r2SCAN+rVV10 run on α-cristobalite SiO2(101) with 4.9 single silanols per nm², band of the bend of OH bonded to Si (mixed with the Si-O stretch of OH bonded to Si; 2 modes per cell) at the reacting site before the step O-SiMe3* + GaMe3 → O-GaMe2* + SiMe4 (earlier: SiMe3(NMe2) binds at O-H and loses NMe2 as HNMe2), 1.6 nm² cell (remark: such values missed their lab check in r2SCAN+rVV10) finished: harmonic freq. (intensity-weighted avg.) = 900 cm^-1
DD-PBE0 on HSE06 geometries run on monoclinic hafnium(IV) oxide (space group P21/c), Ag incorporated on the Hf sublattice, charge -2, spin 1/2, about C1 symmetry, nucleus: Hf with 7 O at 1.97 to 2.25 Å, 3.82 Å from the atom with the most spin finished: spin density integrated over the atom's Voronoi cell = 0.006 electrons
HSE06 on r2SCAN geometries run on amorphous mixed oxide of indium, gallium and zinc in the atomic proportions 1:1:4, O atom (bonded to 1 In and 3 Zn; 2.75 Å from the defect) at an O vacancy (charge +2; the missing O was bonded to 1 Ga and 2 Zn; nearest metals Zn at 2.1 Å, Zn at 2.3 Å, Ga at 2.9 Å, Zn at 3.1 Å and Zn at 3.2 Å) (remark: such values missed their lab check; a learned potential made the glass) finished: ¹⁷O C_Q = -1.09 MHz
r2SCAN+rVV10 run on glassy InGaZnO4, reaction In-O + HF → In-F + H-O of one molecule with one In-O bond, reaction product at a typical 2.13 Å bond, attacked In 6-fold coordinated by O, leaving O bound to 1 Ga and 2 In at 98° and 136° to the bond (remark: a learned potential made the glass; other bonds change too; the molecule falls apart with no barrier; the attacked bond doesn't fully break) finished: Bader charge on the attacked In atom = 1.97 e, net Bader charge on the departing O = -1.32 e, Bader charge of the fluorine from the molecule = -0.80 e, Bader charge q(H) of the transferred atom = 0.62 e
r2SCAN run on Re (space group P63/mmc), Li migration by the vacancy mechanism, on Re's site, paired with a vacancy of Re finished: net atomic charge of Li from Bader analysis, lowest-energy state = 0.82 e, magnetic moment of Li in the lowest-energy state = 0 Bohr magnetons, defect-induced volume change upon relaxation, lowest-energy state = -6.8 Å^3, closest Li-Re contact in the lowest-energy structure = 2.70 angstrom
optB88-vdW//rev-vdW-DF2 run on surface Mo–N(CH3)2 bond scission, Mo(N(CH3)2)4* → Mo(N(CH3)2)3* + N(CH3)2*, on Mo(321) with 7.2 preadsorbed C per nm², 1.67 nm² of surface per periodic cell (remark: the same calculation in rev-vdW-DF2 missed its lab check on clean surfaces' barriers; the surface itself rearranges) finished: E_a,rev (from separately adsorbed products) = 2.89 eV, E_a,app (from the gas-phase reactant) = -4.52 eV
HSE06 run on aluminium nitride, defect pair of an Al vacancy defect and Ga incorporated on the Al sublattice, charge -1, spin 1, about C1 symmetry, nucleus: N with 2 Al at 1.86 Å and 1 Ga at 1.92 Å, 3.53 Å from the atom with the most spin finished: smallest-magnitude principal value of the ¹⁴N hyperfine tensor = -1.53 MHz, intermediate-magnitude principal value of the ¹⁴N hyperfine tensor = -1.82 MHz, A(¹⁴N) principal value (largest in magnitude) = 53.4 MHz, core-polarization contribution to the ¹⁴N isotropic hyperfine coupling constant = -18.4 MHz
HSE06 ΔSCF on r2SCAN+rVV10 geometries run on bare β-Si3N4(0001), surface Si atom (bonded to 3 N, and to N of the adsorbate; 0.2 Å below the adsorbate-free surface's top heavy atom; Si-N 1.63 to 1.79 Å, Si-adsorbate N 1.85 Å) beside intact adsorbed Sn(NMe2)4, coverage 0.67 per nm² (remark: its lab check passed, but had no case like this; the surface is metastable, as it has a lower form) finished: Si 2p3/2 core ionization energy (relative to the vacuum level of the surface with no adsorbate, calibrated using one experimental peak) = 106.91 eV, Si 2p3/2 binding energy shift relative to the substrate peak = 0.10 eV
HSE06 run on baddeleyite (zirconium(IV) oxide), defect pair of Ge incorporated on the Zr sublattice and Ga incorporated on the Zr sublattice, charge 0, spin 1/2, about C1 symmetry, nucleus: Ge with 6 O at 1.87 to 2.00 Å, part of the defect, 1.88 Å from the atom with the most spin (remark: a lower, rearranged state exists; the isotropic part lacks core polarization) finished: a_iso(⁷³Ge) = 11.2 MHz, anisotropic ⁷³Ge hyperfine coupling constant b (A∥ = a + 2b) = 0.27 MHz
HSE06 run on H_i near the o-HfO2(100)/a-SiO2 interface, 6.4 Å inside a-SiO2 from interface 1, coordinated by 1 O (q = +1) or 1 Si (q = -1) (remark: one site in one model; its depth differs with its charge; this method missed its lab check) finished: CTL (+1/-1) relative to the o-HfO2 VBM = 4.23 eV, ε(+1/-1) below the CBM of orthorhombic HfO2 = 1.80 eV, ε(+1/-1) − E_VBM, a-SiO2 = 4.69 eV, E_c − E(+1/-1), amorphous SiO2 = 2.78 eV
r2SCAN-D4//ωB97X-D3(BJ) run on the gas-phase ligand exchange Al(CH3)2Cl + Si(CH3)3(N(CH3)2) → Al(N(CH3)2)(CH3)2 + SiCl(CH3)3 (remark: not checked against measurements) finished: activation enthalpy ΔH‡ at 298 K for the singlet pathway from isolated reactants = 27.7 kJ mol⁻¹
rev-vdW-DF2 run on pristine Ru(0001), band of the bend of CH bonded to two C and Ru (mixed with the C-C stretch of CH bonded to two C and Ru; the 5th highest in wavenumber of 7 such; one mode per cell) at the reacting site after the step RuCp2 → Ru(C5H5)* + C5H5*, cell covering 1.0 square nanometres (remark: not checked against measurements; the product may have lower forms) finished: out-of-plane IR intensity per cell = 0.0 km/mol
PBE0-D3(BJ)//ωB97X-D3(BJ) run on the gas-phase dissociative ionization e⁻ + NMe2Pr → nPr + NMe2⁺ (rearranged) + 2 e⁻, parent molecule: N,N-dimethylpropylamine finished: thermodynamic threshold (T = 0 K) = 9.00 eV
r2SCAN+rVV10 run on orthorhombic (Pca2_1) Hf0.5Zr0.5O2(001) ferroelectric capacitor with N-terminated ZrN(111) electrodes at zero bias, 8 cation planes thick, ordered alloy, rock-salt ZrN strained to fit the film, abrupt single-domain model, polarization counted from cubic fluorite, at the interface that the polarization points toward (remark: not checked against measurements; the electrode is strained by up to 6.7%; an electrode reconstructed; the film reconstructed here) finished: areal density of contacts between oxygen in the film and zirconium in the electrode = 5.0 per nm², min. contact length (film O to electrode Zr) = 2.01 angstrom, interatomic distance averaged over O(film)···Zr(electrode) contacts = 2.16 angstrom, areal density of contacts between zirconium in the film and nitrogen in the electrode = 3.8 per nm², min. contact length (film Zr to electrode N) = 2.07 angstrom, interatomic distance averaged over Zr(film)···N(electrode) contacts = 2.12 angstrom
r2SCAN run on indium monophosphide (space group F-43m), Ni_In at the In core of the 90° Shockley partial dislocation, Burgers vector 1/6⟨112⟩, line along ⟨110⟩, glide plane (111), core structure: glide set, with the double-period reconstruction, one defect per 16.7 Å of line (remark: not checked against measurements; includes the potential of a charged line, which depends on the cell) finished: +2/0 charge-state transition energy at the dislocation core, referenced to the bulk valence band edge = 0.63 eV
r2SCAN + harmonic transition-state theory run on ZrN (space group Fm-3m), S migration by the interstitial mechanism, at rest S takes a site of N and pushes that atom out (remark: not checked against measurements; the lowest interstitial has a host atom off its site, which may take a high barrier to reach; in the undisturbed crystal it would dissolve less, bind to vacancies much more strongly and perhaps move faster; the small cell strains the interstitial, raising its energy; the small cell strains the saddle, raising its energy; a lower path may have been missed; most of the impurity would be trapped at vacancies, so a measured diffusivity would be lower) finished: log10 diffusivity (m²/s, T = 100 °C) = -53.6, log10 diffusivity (m²/s, T = 400 °C) = -33.0, log10 diffusivity (m²/s, T = 800 °C) = -23.5, diffusion E_a (local Arrhenius slope, 400 °C) = 3.42 eV, common logarithm of the diffusion frequency factor D₀ in m²/s at 400 °C = -7.4
harmonic transition-state theory on RPBE//rev-vdW-DF2 run on reaction C5H6* → C5H5* + H* on the Rh(100) surface finished: log10(k_f/s⁻¹) at 200 °C = 11.4, log10(k_f/s⁻¹) at 300 °C = 11.7, log10(k_f/s⁻¹) at 400 °C = 11.9, log10 k_b (s⁻¹ per site, unit coverages) at 300 °C = 4.6, log10 of the probability of reaction per surface impingement from the gas at 300 °C = 0.0
harmonic transition-state theory on optB88-vdW//rev-vdW-DF2 run on the reaction Co(CO)3(NO)* → Co(CO)2(NO)* + CO* on Al/Co-terminated CoAl(110) precovered with 4.4 H per nm², 0.91 nm² cell (remark: the same calculation in rev-vdW-DF2 missed its lab check on clean surfaces' barriers; may be too fast, as any rise to the separated fragments isn't counted) finished: log10(k_f/s⁻¹) at 200 °C = 9.0, log10(k_f/s⁻¹) at 300 °C = 9.6, log10(k_f/s⁻¹) at 400 °C = 10.0, log10 of the reactive uptake coefficient at 300 °C, excluding site blocking by the layer = 0.0
DD-PBE0 on HSE06 geometries run on β-Ga2O3 (space group C2/m), Be on Ga's site next to Ti on Ga's site, charge +1, spin 1/2, on the Ga site with 4 O at a mean 1.84 Å and the Ga site with 6 O at a mean 2.00 Å, about Cs symmetry, nucleus: O with 1 Be at 1.59 Å and 2 Ga at 1.83 to 1.94 Å, 2.68 Å from the atom with the most spin, mean of 2 alike finished: isotropic ¹⁷O HFCC = -3.18 MHz, anisotropic ¹⁷O hyperfine coupling constant b (A∥ = a + 2b) = -4.15 MHz, C_Q(¹⁷O) = 5.55 MHz, spin density integrated over the atom's Voronoi cell = 0.021 electrons
PBEsol run on Al diffusion along the coincidence interface of Cu(111) with Al-terminated α-Al2O3(0001), domain-matched at 13:4 surface unit cells, 13.9° twist, Al2O3 carrying strains of -4.2% and -4.2% (remark: the same calculation in r2SCAN missed its lab check; an idealized interface; the cell's two interfaces act on each other across the thin layer) finished: segregation energy from the energetically most favorable site in bulk copper (negative if exothermic) = -2.07 eV
PBEsol ΔSCF on HSE06 geometries run on Si3N4 on polar-face GaN, Ga atom (bonded to 3 N at 1.97 to 2.07 Å and 1 Ga at 2.76 Å; 1.8 Å from the defect's centre; 4.1 Å into the GaN from the interface at the N face (000-1) of GaN) at an N vacancy (charge -1; 3.3 Å into the GaN from the interface at the N face (000-1) of GaN) in a stack (remark: atoms' shifts narrowly missed their lab check; one small model of the interface) finished: Ga 2p binding energy minus its average over interior sites of the GaN without the defect = -0.56 eV, ΔE_init(Ga 2p) relative to the mean binding energy inside defect-free GaN = -0.07 eV, final-state contribution to the Ga 2p binding-energy shift relative to the mean line inside defect-free GaN = -0.49 eV
RPBE run on tantalum trialuminide (space group I4/mmm), D0₂₂ structure, compressive loading in the [100] direction, remaining stresses relaxed finished: true compressive stress at 11% compression = 18.2 GPa, true compressive stress at 12% compression = 17.8 GPa, true compressive stress at 14% compression = 11.4 GPa
r2SCAN+rVV10 run on hydroxylated α-Al2O3(0001) surface with 15.3 nm⁻² of bridging OH, reaction O-SiH2(NHtBu)* + H2O → O-SiH2(OH)* + tBuNH2 (co-reactant's ligand exchange; following O-H* + SiH2(NHtBu)2 → O-SiH2(NHtBu)* + tBuNH2; the grafted Si is bonded to one O of the surface), calculated in a cell of 1.37 square nanometers (remark: this method missed its lab check on barriers) finished: barrier height ΔE‡ referenced to the adsorbed reactant state = 1.01 eV, TS energy relative to isolated reactants = 0.35 eV, reverse activation barrier from an intermediate = 1.34 eV
r2SCAN run on elemental silicon (space group Fd-3m), vacancy-type Frank partial with interstitial Zr at its core,, Burgers vector 1/3⟨111⟩, line along ⟨110⟩, fault plane (111), core structure: 5/7 ring, with every atom fourfold, one defect per 15.4 Å of line (remark: this method missed its lab check) finished: dislocation binding energy with the Fermi level at the middle of the band gap, positive if attractive, defect charge +1 in the bulk and 0 at the dislocation core = 1.81 eV, E_b to the dislocation (q = +1, E_b > 0 attractive) = 1.59 eV, E_b to the dislocation (q = 0, E_b > 0 attractive) = 2.07 eV
r2SCAN run on F-43m InSb containing 4.5×10²⁰ cm⁻³ of Se_Sb defects (3.12% of Sb sites), without spin-orbit coupling, r2SCAN+rVV10 cell size and shape kept as before doping, periodically spaced neutral dopants (remark: not checked against measurements; the doped cell's gap is inverted) finished: ΔE_V on doping (host-core aligned) = -0.067 eV, band-unfolding weight of the VBM state = 97 %, Se character of the VBM = 1.1 %, CBM shift upon doping, with host-core alignment = -0.173 eV, fraction of spectral weight preserved at the conduction band edge = 90 %, Se character at the bottom of the conduction band = 1.8 %
ωB97M-V//ωB97X-D3(BJ) run on homogeneous gas reaction of Pt(PF3)3 with N2O yielding PtO(PF3)3 and N2 by transfer of an oxygen atom finished: κ(Eckart, 100 °C) at the highest triplet-path TS = 1.4, κ(Eckart, 200 °C) at the highest triplet-path TS = 1.2, κ(Eckart, 300 °C) at the highest triplet-path TS = 1.1, κ(Eckart, 400 °C) at the highest triplet-path TS = 1.1
LAK ΔSCF on r2SCAN geometries run on amorphous In-Ga mixed oxide with a molar In-to-Ga ratio of 1:2, O atom (of a hydroxyl; neighbours In at 2.14 Å (which has 5 O), In at 2.30 Å (5 O), Ga at 2.34 Å (6 O); H at 0.998 Å; 1.0 Å from the defect) at interstitial H (charge -1; as a hydroxyl; nearest metals In at 2.5 Å, In at 2.5 Å, In at 2.5 Å, Ga at 2.9 Å and Ga at 3.1 Å) (remark: a learned potential made the glass; metals trap two of the electrons, and in HSE06 such forms are almost never as stable as charge +1; includes a lasting rearrangement of the glass; without the cell's charged background, about 0.2 eV higher per unit of positive charge) finished: O 1s binding energy relative to the average for oxygen in the defect-free film = 0.86 eV
r2SCAN-D4//ωB97X-D3(BJ) run on formation of AlH(CH2)(CH3) and OH from AlH(CH3)2 and a free O atom via gas-phase abstraction finished: molar reaction enthalpy Δ_rH at T = 298 K = -40.9 kJ mol⁻¹
r2SCAN+rVV10 run on antipolar orthorhombic (Pbca) Hf0.5Zr0.5O2 with N on 3.12% of the anion sites and compensating vacancies on 1.56% of the O sites, clamped to the polar phase's (111) plane at -2% biaxial strain, in its own lowest orientation, one quasi-random Hf16Zr16O61N2 cell finished: ECN(Hf) = 6.7, mean bond length around Hf = 2.120 angstrom, ECN(Zr) = 6.7, mean bond length around Zr = 2.135 angstrom, ECN(O) = 3.4, mean bond length around O = 2.127 angstrom
ωB97X-D3(BJ) run on transition state for protolytic elimination of HF from RuF5 + HN(CH3)2 to form Ru(N(CH3)2)F4 in the gas phase, quartet path finished: H···F separation in the nascent bond = 1.02 angstrom, Mayer's bond order for the nascent hydrogen-fluorine bond = 0.74
PBE0-D3(BJ)/SMD//B3LYP-D4 run on neutral Si–O bond hydrolysis in Si(OSiH3)F2–OSiH3 (SiO2 cluster model) in water, 1 further explicit water, in pure water, an alternative to the lowest path found, associative path (remark: this method missed its lab check) finished: Gibbs free energy of activation ΔG‡ at 25 °C for the greatest climb from the reactants or any previously reached minimum = 73.9 kJ mol⁻¹
r2SCAN+rVV10//rev-vdW-DF2 run on elementary step Ir(PF3)* → PF3* + Ir* on an Si-terminated IrSi(011) slab (lattice setting b < a < c) carrying 16.5 preadsorbed Si per nm², 1.57 nm² of surface per periodic cell (remark: the same calculation in rev-vdW-DF2 missed its lab check on clean surfaces' barriers; the surface itself rearranges; only an estimate, as no saddle converged; it binds differently on the clean surface) finished: change in apparent activation energy relative to the clean surface, both measured from the gas phase = -1.72 eV